* OH-terminated a-WO<sub>3</sub> (4.1 OH/nm²) as a model for tungsten native oxide, reaction O-[C6H11]* + MoO2Cl2 → O-MoOCl2(O[C6H11])* at a full inhibitor layer of 3-hexyne (bound by hexyne + H* → C6H11*; 2.7 per nm²), 1.46 nm² cell, gas at 10 Pa: transition-state theory on r2SCAN+rVV10 (remark: not checked against measurements; a surface atom is drawn up, over an unknown barrier; from a constrained structure, not a true saddle; its electronic state is in doubt; one patch of a glass that a learned potential made; with estimated vibrations) log₁₀ of the Arrhenius prefactor for the surface reaction starting from the adsorbed state, in s⁻¹, at 400 °C 12.3, log10 of the rate constant from the adsorbed state in s⁻¹ at 400 °C -6.5
* pristine Mo(110), reaction Si(OH)(OtBu)3 → Si(OtBu)3* + OH* (Si(OH)(OtBu)3 = tris(tert-butoxy)(hydroxy)silane) at a full inhibitor layer of aniline (bound by aniline → C6H6N* + ½ H2; 2.6 per nm²), 1.54 nm² cell, gas at 10 Pa: transition-state theory on r2SCAN+rVV10 (remark: not checked against measurements; an unconfirmed saddle; the inhibitors move aside, over an unknown barrier; with estimated vibrations) log₁₀ of the Arrhenius prefactor for the surface reaction starting from the adsorbed state, in s⁻¹, at 250 °C 12.2, log10 of the rate constant from the adsorbed state in s⁻¹ at 250 °C -18.5
* a-Al<sub>2</sub>O<sub>3</sub> with an OH site density of 7.2 sites/nm², reaction O-H* + MoCl5 → O-MoCl4* + HCl at a full inhibitor layer of trimethoxy(phenyl)silane (bound by SiPh(OMe)3 + H* → SiC8H11O2* + CH4O; 1.8 per nm²), 1.11 nm² cell, gas at 10 Pa: transition-state theory on r2SCAN+rVV10 (remark: not checked against measurements; one patch of a glass that a learned potential made; the slab has a lower form; with estimated vibrations) log₁₀ of the Arrhenius prefactor for the surface reaction starting from the adsorbed state, in s⁻¹, at 400 °C 13.2, log10 of the rate constant from the adsorbed state in s⁻¹ at 400 °C 3.9
* bare TaN(100) (cubic, distorted), reaction BuSH → SH* + C4H9* (BuSH = butanethiol), 1.54 nm² cell, gas at 10 Pa: transition-state theory on r2SCAN+rVV10 (remark: this method missed its lab check on sticking probabilities; a structure isn't fully relaxed; its electronic state is in doubt; the ideal slab's distortion is peculiar to this cell; with estimated vibrations) log₁₀ of the Arrhenius prefactor for the surface reaction starting from the adsorbed state, in s⁻¹, at 250 °C 13.0, log10 of the rate constant from the adsorbed state in s⁻¹ at 250 °C 5.8
* TiN (100), bare, reaction Mo(CO)6 → Mo(CO)5* + CO* at a full inhibitor layer of methanesulfonic acid (bound by MeSO3H → CH3SO3* + ½ H2; 5.6 per nm²), 1.78 nm² cell, gas at 10 Pa: transition-state theory on r2SCAN+rVV10 (remark: not checked against measurements; from a constrained structure, not a true saddle; its electronic state is in doubt; with estimated vibrations) log₁₀ of the Arrhenius prefactor for the surface reaction starting from the adsorbed state, in s⁻¹, at 250 °C 10.6, log10 of the rate constant from the adsorbed state in s⁻¹ at 250 °C -54.9
* pristine Cu(111), reaction HfCp(OMe)3 → Hf(C5H5)(OMe)2* + OMe* (HfCp(OMe)3 = (cyclopentadienyl)trimethoxohafnium) at a full inhibitor layer of aniline (bound by aniline → C6H6N* + ½ H2; 5.4 per nm²), less one molecule per cell,, 1.48 nm² cell, gas at 10 Pa: transition-state theory on r2SCAN+rVV10 (remark: not checked against measurements; a structure isn't fully relaxed; from a constrained structure, not a true saddle; with estimated vibrations) log₁₀ of the Arrhenius prefactor for the surface reaction starting from the adsorbed state, in s⁻¹, at 250 °C 10.5, log10 of the rate constant from the adsorbed state in s⁻¹ at 250 °C -16.4
* a-HfO<sub>2</sub> with an OH site density of 6.7 sites/nm², reaction O-H* + Hf(NMe2)4 → O-Hf(NMe2)3* + HNMe2 (Hf(NMe2)4 = tetrakis(dimethylamido)hafnium) at a full inhibitor layer of isopropanol (bound by iPrOH + OH* → C3H7O* + H2O; 5.0 per nm²), 1.19 nm² cell, gas at 10 Pa: transition-state theory on r2SCAN+rVV10 (remark: not checked against measurements; from a constrained structure, not a true saddle; one patch of a glass that a learned potential made; with estimated vibrations) log₁₀ of the Arrhenius prefactor for the surface reaction starting from the adsorbed state, in s⁻¹, at 250 °C 9.9, log10 of the rate constant from the adsorbed state in s⁻¹ at 250 °C -30.3
* pristine Ru(10-10), reaction Hf(NMe2)4 → Hf(NMe2)3* + NMe2* (Hf(NMe2)4 = tetrakis(dimethylamido)hafnium) at a full inhibitor layer of (dimethylamino)trimethylsilane (bound by SiMe3(NMe2) → SiC5H14N* + ½ H2; 2.2 per nm²), 0.92 nm² cell, gas at 10 Pa: transition-state theory on r2SCAN+rVV10 (remark: not checked against measurements; an unconfirmed saddle; crowded by its periodic images; its electronic state is in doubt; r2SCAN+rVV10's magnetism here may be an artefact; the inhibitors move aside, over an unknown barrier; with estimated vibrations) log₁₀ of the Arrhenius prefactor for the surface reaction starting from the adsorbed state, in s⁻¹, at 250 °C 8.4, log10 of the rate constant from the adsorbed state in s⁻¹ at 250 °C -12.2
* methylated amorphous SiO2 (a model of SiOCH), with 2.8 Si-CH3 and 1.4 OH per nm², carrying the product of O-H* + Mo(C6H6)2 → O-Mo(C6H6)(C6H6·H)*, reaction Mo(C6H6)(C6H6·H)* + H2 → MoH(C6H6)* + C6H6·H2, 1.45 nm² cell, gas at 10 Pa: transition-state theory on r2SCAN+rVV10 (remark: not checked against measurements; a lower path may exist; one patch of a glass that a learned potential made; the slab may have a lower form; with estimated vibrations) log₁₀ of the Arrhenius prefactor for the surface reaction starting from the adsorbed state, in s⁻¹, at 250 °C 10.0, log10 of the rate constant from the adsorbed state in s⁻¹ at 250 °C 2.1
* bare Co(0001), reaction [C4H9S]* + CoCp(CO)2 → [C4H9S]Co(C5H5)(CO)* + CO (CoCp(CO)2 = dicarbonyl(cyclopentadienyl)cobalt) at a full inhibitor layer of butanethiol (bound by BuSH → C4H9S* + ½ H2; 6.1 per nm²), 1.47 nm² cell, gas at 10 Pa: transition-state theory on r2SCAN+rVV10 (remark: not checked against measurements; from a constrained structure, not a true saddle; with estimated vibrations) log₁₀ of the Arrhenius prefactor for the surface reaction starting from the adsorbed state, in s⁻¹, at 250 °C 11.6, log10 of the rate constant from the adsorbed state in s⁻¹ at 250 °C -30.6
* pristine W(110), reaction [C6H6N]* + HfCp2Cl2 → Cl* + [C6H6N]Hf(C5H5)2Cl* (HfCp2Cl2 = dichlorobis(cyclopentadienyl)hafnium) at a full inhibitor layer of aniline (bound by aniline → C6H6N* + ½ H2; 2.7 per nm²), 1.48 nm² cell, gas at 10 Pa: transition-state theory on r2SCAN+rVV10 (remark: not checked against measurements; an unconfirmed saddle; with estimated vibrations) log₁₀ of the Arrhenius prefactor for the surface reaction starting from the adsorbed state, in s⁻¹, at 250 °C 12.0, log10 of the rate constant from the adsorbed state in s⁻¹ at 250 °C 0.2
* amorphous MoO<sub>3</sub> with 4.1 OH/nm² (model of the native oxide on Mo), reaction O-H* + Ru(PhEt)(Et-chd) → O-Ru(Et-chd)(PhEt·H)* (Ru(PhEt)(Et-chd) = (1-ethyl-1,4-cyclohexadiene)(ethylbenzene)ruthenium), 1.46 nm² cell, gas at 10 Pa: transition-state theory on r2SCAN+rVV10 (remark: this method missed its lab check on sticking probabilities; a higher saddle may lie on the way; a lower path may exist; one patch of a glass that a learned potential made; with estimated vibrations) log₁₀ of the Arrhenius prefactor for the surface reaction starting from the adsorbed state, in s⁻¹, at 250 °C 12.6, log10 of the rate constant from the adsorbed state in s⁻¹ at 250 °C -2.5
* monoclinic ZrO<sub>2</sub>(-111), hydroxylated (4.5 bridging OH per nm²), reaction MoCl5 → MoCl4* + Cl* at a full inhibitor layer of acetylacetone (enol) (bound by Hacac + OH* → C5H7O2* + H2O; 3.0 per nm²), 1.33 nm² cell, gas at 10 Pa: transition-state theory on r2SCAN+rVV10 (remark: not checked against measurements; from a constrained structure, not a true saddle; the adsorbed precursor is ionized, so this holds only at about one per cell; the inhibitors move aside, over an unknown barrier; the top may be a constrained point on the way into the layer; with estimated vibrations) log₁₀ of the Arrhenius prefactor for the surface reaction starting from the adsorbed state, in s⁻¹, at 400 °C 12.0, log10 of the rate constant from the adsorbed state in s⁻¹ at 400 °C -0.6
* Si<sub>0.5</sub>Ge<sub>0.5</sub>(100) with OH on the Si end and H on the Ge end of each dimer, placed on alternate sides of the row, reaction Ge-H* + MoOCl4 → Ge-MoOCl3* + HCl, 1.22 nm² cell, gas at 10 Pa: transition-state theory on r2SCAN+rVV10 (remark: this method missed its lab check on sticking probabilities; an electron probably moves on adsorption; one random arrangement of the alloy; with estimated vibrations) log₁₀ of the Arrhenius prefactor for the surface reaction starting from the adsorbed state, in s⁻¹, at 250 °C 12.5, log10 of the rate constant from the adsorbed state in s⁻¹ at 250 °C 3.3
* wurtzite-type CoO(0001) surface with a bridging OH coverage of 5.7 nm⁻² (model of the native oxide of Co), reaction O-[C6H11]* + MoO2Cl2 → O-MoOCl2(O[C6H11])* at a full inhibitor layer of 3-hexyne (bound by hexyne + H* → C6H11*; 2.8 per nm²), 1.40 nm² cell, gas at 10 Pa: transition-state theory on r2SCAN+rVV10 (remark: not checked against measurements; an unconfirmed saddle; its electronic state is in doubt; with estimated vibrations) log₁₀ of the Arrhenius prefactor for the surface reaction starting from the adsorbed state, in s⁻¹, at 400 °C 11.5, log10 of the rate constant from the adsorbed state in s⁻¹ at 400 °C 5.6
* disordered RuO2 layer on Ru(0001), with 3.8 OH per nm² (a model of ruthenium's native oxide), reaction [C2H3O2]* + Ru(tmm)(CO)3 → [C2H3O2]Ru(tmm)(CO)2* + CO (Ru(tmm)(CO)3 = tricarbonyl(trimethylenemethane)ruthenium) at a full inhibitor layer of acetic acid (bound by AcOH + OH* → C2H3O2* + H2O; 3.8 per nm²), 1.57 nm² cell, gas at 10 Pa: transition-state theory on r2SCAN+rVV10 (remark: not checked against measurements; an unconfirmed saddle; one patch of a glass that a learned potential made; with estimated vibrations) log₁₀ of the Arrhenius prefactor for the surface reaction starting from the adsorbed state, in s⁻¹, at 250 °C 12.8